When ZrTi2V6Mn3 (Immm, orthorhombic) is calculated with rev-vdW-DF2 (remark: doubtful: it includes the strain energy of another functional's geometry), the energy of mixing from TiV2Mn and ZrV2Mn in the Immm structure is 3.289 meV/atom.